Simulation summary

rev-vdW-DF2 run on CH2CN adsorbed on Mo(110) (remark: this method missed its lab check) finished: formation energy w.r.t. CH₄(g) + NH₃(g) + H₂(g) = 1.12 eV
ωB97M-V//ωB97X-D3(BJ) run on gaseous RuH(CO)4, name: tetracarbonylhydridoruthenium (remark: not checked against measurements) finished: IP_vert = 7.67 eV, IP_ad = 6.77 eV, vertical electron affinity EA_v = 1.84 eV, AEA = 2.41 eV, first VDE of the corresponding monoanion = 3.33 eV